{"formula": "InMgZn", "sg": "P-62m", "xc": "PET-OMAD-S (machine-learned potential)", "Voigt–Reuss–Hill shear modulus [GPa]": 19.24, "Hill-averaged Young's modulus [GPa]": 51.39, "C11 [GPa]": 84.63, "C12 [GPa]": 38.37, "C13 [GPa]": 42.53, "C33 [GPa]": 59.20}
{"formula": "GaSrZn3", "sg": "I4mm", "xc": "PET-OMat-S (machine-learned potential)", "Voigt–Reuss–Hill shear modulus [GPa]": 19.24, "Hill-averaged Young's modulus [GPa]": 50.62, "C11 [GPa]": 78.57, "C12 [GPa]": 13.67, "C13 [GPa]": 42.19, "C33 [GPa]": 59.96}
{"formula": "CaTe", "sg": "Pm-3m", "xc": "vdW-DF3-opt2", "remark": "without LO-TO splitting", "highest Γ-point phonon frequency [cm⁻¹]": 90}
{"formula": "Mn3Si", "sg": "Fm-3m", "xc": "DFT (LDA)", "net magnetic moment μ [Bohr magnetons per atom]": 0.32}
{"formula": "Si3Sn", "sg": "P3m1", "case": "biaxially strained by +0.75% in the (0001) plane", "xc": "DFT-r2SCAN", "strain energy [meV/atom]": 1.551, "direction-averaged in-plane stress σip (positive for tension) [GPa]": 1.372}
{"formula": "weberite-type La3O7Ta", "case": "-3% [010] uniaxial strain", "measured": "unstrained La3O7Ta (orthorhombic weberite, Cmcm): band gap = 4.6 eV", "xc": "BLYP", "calculated bandgap energy [eV]": 3.42}
{"formula": "RaPbSO6", "sg": "P312", "xc": "HISS+SOC", "remark": "without LO-TO splitting", "highest Γ-point phonon frequency [cm⁻¹]": 788}
{"formula": "BeCa2N2", "sg": "I4/mmm", "xc": "AM05", "max. Γ phonon freq. (computed cell) [cm⁻¹]": 1203}
{"formula": "Rb2AgIrF6", "sg": "Fm-3m", "xc": "ωB97X", "volume [Å^3/atom]": 17.2}
{"formula": "Hf2AuB2", "sg": "Cmmm", "xc": "DFT-HSE06", "near-Fermi-level density of states (DOS, window half-width ≈ 0.2 eV) [states/eV per atom]": 0.328}
{"formula": "AlB2N3", "sg": "P3m1", "xc": "r2SCAN0", "calculated bandgap energy [eV]": 5.52}
{"formula": "Al3PtZr2", "sg": "Cmmm", "xc": "TM", "volume [Å^3/atom]": 17.3}
{"formula": "La2NiSi3", "sg": "Pmm2", "xc": "DFT-PBEsol", "conduction-electron mean free path at room temperature [nm]": 6.186}
{"formula": "BaCa2OP2Sr", "sg": "I4mm", "xc": "DFT-PBEsol", "C13 [GPa]": 27.20, "C33 [GPa]": 96.58, "C44 [GPa]": 29.61, "Poisson's ratio from the Hill-averaged bulk and shear moduli": 0.225, "polycrystalline longitudinal sound velocity [km s⁻¹]": 5.319, "vt (polycrystal) [km s⁻¹]": 3.167}
{"formula": "NiTi3", "sg": "Pm-3n", "xc": "DFT-r2SCAN", "near-Fermi-level density of states (DOS, window half-width ≈ 0.2 eV) [states/eV per atom]": 1.259}
{"formula": "GeMoSi", "sg": "I4mm", "xc": "DFT-PBEsol", "near-Fermi-level density of states (DOS, window half-width ≈ 0.2 eV) [states/eV per atom]": 0.127, "Voigt–Reuss–Hill shear modulus [GPa]": 161.3, "Hill-averaged Young's modulus [GPa]": 380.6, "C11 [GPa]": 364.9, "C12 [GPa]": 123.9, "C13 [GPa]": 94.74}
{"formula": "BaH2Pd", "sg": "R-3m", "xc": "BEEF-vdW", "heat of formation [eV per atom]": -0.50}
{"formula": "CaMg2S3", "sg": "Immm", "xc": "DFT-r2SCAN", "remark": "without LO-TO splitting", "highest Γ-point phonon frequency [cm⁻¹]": 334}
{"formula": "S3Sn2Te", "sg": "P-3m1", "case": "biaxially strained by +1% in the (0001) plane", "xc": "SevenNet-0+D3(BJ) (machine-learned potential)", "strain energy [meV/atom]": 1.446, "direction-averaged in-plane stress σip (positive for tension) [GPa]": 0.962}
{"formula": "Cs3NaMo2O8", "sg": "P-3m1", "xc": "DFT-HSE06", "calculated bandgap energy [eV]": 6.25}
{"formula": "Zn4OTeS2", "sg": "P-42m", "xc": "SevenNet-0 (machine-learned potential)", "Voigt–Reuss–Hill shear modulus [GPa]": 20.36, "Hill-averaged Young's modulus [GPa]": 55.20, "max. Γ phonon freq. (computed cell) [cm⁻¹]": 274.0, "mixing energy relative to Zn4OS3 and Zn4OTe3 in the P-43m structure [meV/atom]": 50.02, "Poisson's ratio from the Hill-averaged bulk and shear moduli": 0.356, "polycrystalline longitudinal sound velocity [km s⁻¹]": 4.339}
{"formula": "NbZr2CN2", "sg": "Imm2", "xc": "DFT-PBEsol", "near-Fermi-level density of states (DOS, window half-width ≈ 0.2 eV) [states/eV per atom]": 0.330, "Voigt–Reuss–Hill shear modulus [GPa]": 172.2, "Hill-averaged Young's modulus [GPa]": 427.4, "intraband plasma frequency ωp (isotropic average) [eV]": 6.677, "ρ0λ averaged over transport directions [10⁻¹⁶ Ω m²]": 8.764, "Poisson's ratio from the Hill-averaged bulk and shear moduli": 0.241}
{"formula": "CdZn3Te3Se", "sg": "Pmm2", "xc": "DFT-HSE06", "D_calc [g cm⁻³]": 5.535, "⟨dNN⟩ [Å]": 2.607, "unit-cell parameter a [Å]": 4.333, "unit-cell edge length b [Å]": 8.727, "unit-cell parameter c [Å]": 6.111, "mean Se–neighbor distance (4 nearest neighbors) [Å]": 2.529}
{"formula": "AsTa2", "sg": "P-62m", "xc": "LAK", "calculated bandgap energy [eV]": 0.00}